First-principles data

## TiPtZn2 (F-43m)
r²SCAN results
atomic volume: 14.5 Å^3/atom